DFT results

HSE predicts that a substitutional sulfur impurity at the carbon site complexed with a missing carbon atom (SC–VC) in 4H-silicon carbide (C(h)–C(h) pair, M = 1 μB (q = +1), M = 0 μB (q = 0)) has a mass-weighted displacement ΔQ between the charge states (+1/0) of 1.54 amu^½ Å and a largest displacement of an atom between the charge states (+1/0) of 0.24 Å.